N on O's site next to a vacancy of Zn in wurtzite ZnO (space group P63mc) (charge -2, spin 1/2, about Cs symmetry, nucleus: O with 4 Zn at 1.95 to 2.03 Å, 3.06 Å from the atom with the most spin, mean of 2 alike) was studied in PBEsol on HSE06 geometries, where its ¹⁷O hyperfine coupling (Axx + Ayy + Azz)/3 equals -13.4 MHz, its axial component of the ¹⁷O hyperfine tensor, (A∥ − A_iso)/2 equals -4.27 MHz, its CQ(¹⁷O) equals 0.45 MHz and its ∫(ρ↑ − ρ↓) dV over the atom's Voronoi cell equals 0.026 electrons.
Within r2SCAN on HSE06 geometries, a Si vacancy defect complexed with O-site F (Vac(Si)–F(O)) in sinoite (Si2N2O) (charge -1, spin 1, about C1 symmetry, nucleus: O with 2 Si at 1.62 to 1.63 Å, 5.27 Å from the atom with the most spin) (remark: in a test radical the isotropic part was over 25% off the all-electron value) is found to have a ¹⁷O hyperfine coupling (Axx + Ayy + Azz)/3 of -1.92 MHz and an axial component of the ¹⁷O hyperfine tensor, (A∥ − A_iso)/2 of -1.24 MHz.
Within DD-PBE0 on HSE06 geometries, a silicon–oxygen divacancy (Vac(Si)–Vac(O)) in quartz (SiO2) (space group P3_221, no. 154) (charge -1, spin 1/2, about C1 symmetry, nucleus: O with 1 Si at 1.59 Å, with the most spin) is found to have a ¹⁷O hyperfine coupling (Axx + Ayy + Azz)/3 of -78.5 MHz, an axial component of the ¹⁷O hyperfine tensor, (A∥ − A_iso)/2 of -80.5 MHz, a CQ(¹⁷O) of -8.35 MHz and a ∫(ρ↑ − ρ↓) dV over the atom's Voronoi cell of 0.513 electrons.
Within r2SCAN on HSE06 geometries, Si-site P (P(Si)) in zircon-type HfSiO4 (charge -2, spin 1/2, about C1 symmetry, nucleus: O with 1 Si at 1.66 Å and 2 Hf at 2.06 to 2.30 Å, 2.88 Å from the atom with the most spin) (remark: this charge is never the stable one; in a test radical the isotropic part was over 25% off the all-electron value) is found to have a ¹⁷O hyperfine coupling (Axx + Ayy + Azz)/3 of -14.6 MHz and an axial component of the ¹⁷O hyperfine tensor, (A∥ − A_iso)/2 of -1.91 MHz.